Relaxed structures from a DFT study of GaMe3 adsorbed on Si(111), with one F on each top Si atom

They can include metastable forms and reference structures, such as a clean host or a free molecule. Learned potentials proposed many of the starting structures, and made any amorphous part.

A slab (C3F9GaH18Si54), relaxed in r2SCAN+rVV10 with the first 27 atoms held:
85
Lattice="11.531 0 0 -5.7655 9.9862 0 0 0 31" pbc="T T F"
H 1.922 1.11 5
H 5.766 1.11 5
H 9.609 1.11 5
H 0 4.438 5
H 3.844 4.438 5
H 7.687 4.438 5
H -1.922 7.767 5
H 1.922 7.767 5
H 5.766 7.767 5
Si 1.922 1.11 6.495
Si 5.766 1.11 6.495
Si 9.609 1.11 6.495
Si 0 4.438 6.495
Si 3.844 4.438 6.495
Si 7.687 4.438 6.495
Si -1.922 7.767 6.495
Si 1.922 7.767 6.495
Si 5.766 7.767 6.495
Si 0 0 7.28
Si 3.844 0 7.28
Si 7.687 0 7.28
Si -1.922 3.329 7.28
Si 1.922 3.329 7.28
Si 5.766 3.329 7.28
Si -3.844 6.657 7.28
Si 0 6.657 7.28
Si 3.844 6.657 7.28
Si -0.001 0.001 9.628
Si 3.843 0.001 9.629
Si 7.686 -0.001 9.629
Si -1.922 3.328 9.628
Si 1.922 3.33 9.628
Si 5.766 3.329 9.629
Si -3.844 6.657 9.628
Si -0.002 6.657 9.628
Si 3.843 6.657 9.628
Si 0.002 2.219 10.414
Si 3.843 2.22 10.416
Si 7.688 2.218 10.415
Si -1.923 5.546 10.414
Si 1.921 5.549 10.414
Si 5.766 5.548 10.413
Si -3.845 8.877 10.412
Si -0.001 8.875 10.415
Si 3.844 8.876 10.412
Si 0.002 2.22 12.769
Si 3.839 2.225 12.773
Si 7.692 2.219 12.772
Si -1.924 5.544 12.769
Si 5.766 5.55 12.767
Si 1.918 5.552 12.77
Si -3.847 8.878 12.766
Si -0.005 8.871 12.772
Si 3.842 8.876 12.767
Si 1.922 1.108 13.53
Si 5.763 1.109 13.507
Si 9.616 1.106 13.526
Si -0.001 4.438 13.53
Si 3.842 4.447 13.526
Si 7.684 4.438 13.53
Si -1.931 7.762 13.525
Si 1.922 7.77 13.531
Si 5.765 7.768 13.527
F 1.923 1.1 15.133
F 5.762 1.109 15.121
F 9.63 1.098 15.127
F -0.001 4.438 15.131
F 7.679 4.438 15.133
F 3.843 4.466 15.127
F -1.947 7.752 15.126
F 1.925 7.776 15.133
F 5.765 7.768 15.128
H 3.591 2.345 17.049
H 7.888 2.355 17.079
H -0.025 8.599 17.079
H 8.281 0.675 17.495
H 4.842 3.521 17.494
H -1.672 9.1 17.509
Ga 5.737 1.103 17.703
C 4.412 2.549 17.74
C 7.651 1.528 17.753
C -0.617 9.219 17.757
H 3.97 2.623 18.739
H 7.931 1.855 18.76
H -0.466 8.813 18.762

A slab (C3F9GaH18Si54), relaxed in r2SCAN+rVV10 with the first 27 atoms held:
85
Lattice="11.531 0 0 -5.7655 9.9862 0 0 0 31" pbc="T T F"
H 1.922 1.11 5
H 5.766 1.11 5
H 9.609 1.11 5
H 0 4.438 5
H 3.844 4.438 5
H 7.687 4.438 5
H -1.922 7.767 5
H 1.922 7.767 5
H 5.766 7.767 5
Si 1.922 1.11 6.495
Si 5.766 1.11 6.495
Si 9.609 1.11 6.495
Si 0 4.438 6.495
Si 3.844 4.438 6.495
Si 7.687 4.438 6.495
Si -1.922 7.767 6.495
Si 1.922 7.767 6.495
Si 5.766 7.767 6.495
Si 0 0 7.28
Si 3.844 0 7.28
Si 7.687 0 7.28
Si -1.922 3.329 7.28
Si 1.922 3.329 7.28
Si 5.766 3.329 7.28
Si -3.844 6.657 7.28
Si 0 6.657 7.28
Si 3.844 6.657 7.28
Si 3.845 0 9.628
Si 7.688 -0.001 9.629
Si -1.921 3.328 9.627
Si 1.922 3.328 9.628
Si 5.766 3.328 9.627
Si -3.843 6.657 9.627
Si 0.001 6.658 9.629
Si 3.844 6.657 9.629
Si -5.764 9.985 9.628
Si 0.001 2.217 10.414
Si 3.844 2.219 10.414
Si 7.689 2.219 10.412
Si -1.921 5.547 10.412
Si 1.923 5.546 10.416
Si 5.767 5.547 10.412
Si -3.841 8.876 10.414
Si 0.001 8.877 10.416
Si 3.846 8.876 10.416
Si 0.001 2.216 12.769
Si 3.842 2.22 12.769
Si 7.688 2.22 12.765
Si -1.922 5.547 12.765
Si 1.921 5.542 12.773
Si 5.768 5.546 12.765
Si -3.84 8.877 12.769
Si -0.003 8.88 12.774
Si 3.85 8.877 12.773
Si 1.923 1.109 13.53
Si 5.767 1.115 13.527
Si 9.608 1.111 13.528
Si -0.004 4.434 13.527
Si 3.849 4.438 13.528
Si 7.689 4.437 13.526
Si -1.921 7.763 13.529
Si 1.923 7.766 13.51
Si 5.773 7.763 13.527
F 1.924 1.108 15.131
F 5.769 1.13 15.127
F 9.601 1.116 15.131
F -0.018 4.428 15.127
F 3.859 4.441 15.131
F 7.689 4.437 15.127
F -1.922 7.753 15.131
F 1.925 7.766 15.123
F 5.786 7.753 15.127
H 2.159 5.292 17.056
H -0.322 8.802 17.061
H 3.959 9.193 17.057
H 6.565 0.099 17.554
H 0.488 5.619 17.555
H 4.51 7.583 17.558
Ga 1.932 7.763 17.713
C 1.534 5.842 17.764
C 3.794 8.378 17.766
C 0.468 9.068 17.767
H 1.768 5.446 18.757
H 4.02 8.779 18.759
H 0.012 9.067 18.761

A slab (C3F9GaH18Si54), relaxed in r2SCAN+rVV10 with the first 27 atoms held:
85
Lattice="11.531 0 0 -5.7655 9.9862 0 0 0 31" pbc="T T F"
H 1.922 1.11 5
H 5.766 1.11 5
H 9.609 1.11 5
H 0 4.438 5
H 3.844 4.438 5
H 7.687 4.438 5
H -1.922 7.767 5
H 1.922 7.767 5
H 5.766 7.767 5
Si 1.922 1.11 6.495
Si 5.766 1.11 6.495
Si 9.609 1.11 6.495
Si 0 4.438 6.495
Si 3.844 4.438 6.495
Si 7.687 4.438 6.495
Si -1.922 7.767 6.495
Si 1.922 7.767 6.495
Si 5.766 7.767 6.495
Si 0 0 7.28
Si 3.844 0 7.28
Si 7.687 0 7.28
Si -1.922 3.329 7.28
Si 1.922 3.329 7.28
Si 5.766 3.329 7.28
Si -3.844 6.657 7.28
Si 0 6.657 7.28
Si 3.844 6.657 7.28
Si 0.001 0.001 9.629
Si 3.845 -0.001 9.627
Si 7.688 0.001 9.627
Si -1.921 3.329 9.629
Si 1.922 3.329 9.629
Si 5.765 3.329 9.627
Si -3.843 6.657 9.629
Si 0.001 6.657 9.629
Si 3.844 6.657 9.629
Si 0.002 2.219 10.417
Si 3.844 2.218 10.411
Si 7.688 2.22 10.411
Si -1.921 5.547 10.417
Si 1.923 5.548 10.417
Si 5.766 5.547 10.413
Si -3.842 8.876 10.413
Si 0.003 8.876 10.411
Si 3.845 8.877 10.413
Si 0.001 2.22 12.773
Si 3.844 2.216 12.764
Si 7.686 2.221 12.764
Si -1.921 5.548 12.774
Si 1.922 5.548 12.774
Si 5.764 5.544 12.769
Si -3.838 8.877 12.768
Si 0.004 8.878 12.764
Si 3.842 8.881 12.768
Si 1.924 1.109 13.529
Si 5.767 1.109 13.525
Si 9.607 1.115 13.526
Si 0.002 4.438 13.533
Si 3.843 4.433 13.527
Si 7.688 4.438 13.529
Si -1.914 7.768 13.526
Si 1.924 7.768 13.529
Si 5.767 7.767 13.506
F 1.933 1.104 15.131
F 5.768 1.109 15.127
F 9.593 1.12 15.126
F 0.002 4.438 15.134
F 3.846 4.416 15.127
F 7.681 4.432 15.131
F -1.9 7.778 15.126
F 1.924 7.778 15.131
F 5.767 7.768 15.12
H 0.201 0.265 17.077
H 7.818 6.359 17.075
H 3.522 6.701 17.073
H 4.674 5.431 17.531
H -3.191 7.994 17.525
H 4.29 9.888 17.53
Ga 5.768 7.77 17.708
C 4.328 6.439 17.762
C -3.889 7.191 17.761
C 5.335 9.683 17.764
H 11.299 0.088 18.766
H 3.888 6.418 18.764
H -3.648 6.824 18.763
